When tetragonal Sr2PtCu3As4 [P-4m2, No. 115] is calculated with DFT-r2SCAN, the average net Bader charge per Sr atom is 1.42 e, the average net Bader charge per Pt atom is -0.72 e, the average net Bader charge per Cu atom is 0.08 e and the average net Bader charge per As atom is -0.59 e.

We ran DFT-r2SCAN on trigonal TiTaC [P3m1, No. 156] and found that its average net Bader charge per Ti atom is 1.38 e, its average net Bader charge per Ta atom is 0.62 e and its average net Bader charge per C atom is -2.00 e.

When orthorhombic Ti2InB2 [Cmmm, No. 65] is calculated with DFT-r2SCAN, the average net Bader charge per Ti atom is 1.35 e, the average net Bader charge per In atom is -0.55 e and the average net Bader charge per B atom is -1.08 e.

When monoclinic CuNiMnTe3 [P21/m, No. 11] is calculated with r2SCAN+rVV10, the average net Bader charge per Cu atom is 0.15 e, the average net Bader charge per Ni atom is -0.10 e, the average net Bader charge per Mn atom is 0.86 e and the average net Bader charge per Te atom is -0.30 e.

When rhombohedral AgBi2VO6 [R3, No. 146] is calculated with DFT-r2SCAN, the average net Bader charge per Ag atom is 0.64 e, the average net Bader charge per Bi atom is 1.99 e, the average net Bader charge per V atom is 2.28 e and the average net Bader charge per O atom is -1.15 e.

When monoclinic AgTe2S4 [C2/m, No. 12] is calculated with r2SCAN+rVV10, the average net Bader charge per Ag atom is 0.42 e, the average net Bader charge per Te atom is 1.11 e and the average net Bader charge per S atom is -0.66 e.

When tetragonal Mg30NiCrO32 [P4/mmm, No. 123] is calculated with r2SCAN+U, the average net Bader charge per Mg atom is 1.74 e, the average net Bader charge per Ni atom is 1.25 e, the average net Bader charge per Cr atom is 1.42 e and the average net Bader charge per O atom is -1.72 e.

We ran DFT-r2SCAN on triclinic PdAuF6 [P-1, No. 2] and found that its average net Bader charge per Pd atom is 1.86 e, its average net Bader charge per Au atom is 1.38 e and its average net Bader charge per F atom is -0.54 e.